First-principles data

zinc-blende BP (F-43m), La on B's site, charge +1, 1 unpaired electron, La relaxed off the site, no free-carrier scattering, 1e20 defects/cm³
functional: PBEsol (partly with r2SCAN force constants) + T-matrix and Boltzmann transport
remark: the same calculation in r2SCAN missed its lab check on dopants that give free carriers; leaves out scattering by the defect's spin or reorientation; rough, as its electronic state depends on the k-points; sensitive to a small gap between the defect's levels
mean phonon-defect scattering rate from the force-constant change alone (1.5 THz): 0.51 ns⁻¹
mean phonon-defect scattering rate from the force-constant change alone (2 THz): 2.0 ns⁻¹
mean phonon-defect scattering rate from the force-constant change alone (3 THz): 30 ns⁻¹
mean phonon-defect scattering rate from the force-constant change alone (4 THz): 300 ns⁻¹
mean phonon-defect scattering rate from the force-constant change alone (6 THz): 160 ns⁻¹
mean phonon-defect scattering rate from the force-constant change alone (8 THz): 150 ns⁻¹

c-boron nitride, substitutional Fe impurity at the B site (Fe_B), charge -2, 3 unpaired electrons, no free-carrier scattering, 1e20 defects/cm³
functional: HSE06 (partly with r2SCAN force constants) + T-matrix and Boltzmann transport
remark: the same calculation in r2SCAN missed its lab check on dopants that give free carriers; the defect's scattering is probably a little low; leaves out scattering by the defect's spin or reorientation; from a small supercell, whose images affect the defect strongly
mean phonon-defect scattering rate from the force-constant change alone (3 THz): 0.16 ns⁻¹
mean phonon-defect scattering rate from the force-constant change alone (4 THz): 0.52 ns⁻¹
mean phonon-defect scattering rate from the force-constant change alone (6 THz): 3.1 ns⁻¹
mean phonon-defect scattering rate from the force-constant change alone (8 THz): 14 ns⁻¹
mean phonon-defect scattering rate from the force-constant change alone (12 THz): 240 ns⁻¹
mean phonon-defect scattering rate from the force-constant change alone (16 THz): 170 ns⁻¹

zincblende indium phosphide, substitutional Cl impurity at the P site (Cl_P), neutral, Cl relaxed off the site, like an interstitial beside a vacancy, 1e20 defects/cm³
functional: PBEsol (partly with r2SCAN force constants) + T-matrix and Boltzmann transport
remark: the same calculation in r2SCAN missed its lab check; rough, as an atom is too loosely held to be harmonic
mean phonon-defect scattering rate from the force-constant change alone (0.5 THz): 1.0 ns⁻¹
mean phonon-defect scattering rate from the force-constant change alone (1 THz): 100 ns⁻¹
mean phonon-defect scattering rate from the force-constant change alone (1.5 THz): 90 ns⁻¹
mean phonon-defect scattering rate from the force-constant change alone (2 THz): 87 ns⁻¹
mean phonon-defect scattering rate from the force-constant change alone (3 THz): 67 ns⁻¹

4H-SiC (P63mc), interstitial Co, 4H polytype, charge +1, 2 unpaired electrons, no free-carrier scattering, 1e20 defects/cm³
functional: PBEsol (partly with r2SCAN force constants) + T-matrix and Boltzmann transport
remark: the same calculation in r2SCAN missed its lab check on dopants that give free carriers; the defect's scattering is probably a little low; leaves out scattering by the defect's spin or reorientation
mean phonon-defect scattering rate from the force-constant change alone (2 THz): 0.031 ns⁻¹
mean phonon-defect scattering rate from the force-constant change alone (3 THz): 0.17 ns⁻¹
mean phonon-defect scattering rate from the force-constant change alone (4 THz): 0.59 ns⁻¹
mean phonon-defect scattering rate from the force-constant change alone (6 THz): 5.7 ns⁻¹
mean phonon-defect scattering rate from the force-constant change alone (8 THz): 57 ns⁻¹
mean phonon-defect scattering rate from the force-constant change alone (12 THz): 78 ns⁻¹

c-indium oxide, substitutional Co impurity at the In site (Co_In), S6-symmetric In site, charge +1, 1 unpaired electron, no free-carrier scattering, 1e20 defects/cm³
functional: r2SCAN + T-matrix and Boltzmann transport
remark: this method missed its lab check on dopants that give free carriers; the defect's scattering is probably a little low; leaves out scattering by the defect's spin or reorientation; the change in the bonds probably reaches beyond the atoms calculated
mean phonon-defect scattering rate from the force-constant change alone (0.5 THz): 0.0082 ns⁻¹
mean phonon-defect scattering rate from the force-constant change alone (1 THz): 0.12 ns⁻¹
mean phonon-defect scattering rate from the force-constant change alone (1.5 THz): 0.61 ns⁻¹
mean phonon-defect scattering rate from the force-constant change alone (2 THz): 2.3 ns⁻¹
mean phonon-defect scattering rate from the force-constant change alone (3 THz): 24 ns⁻¹
mean phonon-defect scattering rate from the force-constant change alone (4 THz): 47 ns⁻¹

wurtzite gallium nitride (P63mc, No. 186), substitutional Na impurity at the Ga site (Na_Ga), charge +1, 3 unpaired electrons, no free-carrier scattering, 1e20 defects/cm³
functional: r2SCAN + T-matrix and Boltzmann transport
remark: this method missed its lab check on dopants that give free carriers; the defect's scattering is probably a little low; leaves out scattering by the defect's spin or reorientation; the change in the bonds probably reaches beyond the atoms calculated; sensitive to a small gap between the defect's levels
mean phonon-defect scattering rate from the force-constant change alone (1 THz): 0.48 ns⁻¹
mean phonon-defect scattering rate from the force-constant change alone (1.5 THz): 2.9 ns⁻¹
mean phonon-defect scattering rate from the force-constant change alone (2 THz): 13 ns⁻¹
mean phonon-defect scattering rate from the force-constant change alone (3 THz): 220 ns⁻¹
mean phonon-defect scattering rate from the force-constant change alone (4 THz): 92 ns⁻¹
mean phonon-defect scattering rate from the force-constant change alone (6 THz): 100 ns⁻¹